Simulation summary

Q: What does HSEsol give for Li2MgCdN2 (space group R3m)?
A: The me* is 0.18 m_0.

Q: What does SOGGA give for Cd4SnO5 (space group I4, no. 79)?
A: The me* is 0.67 m_0.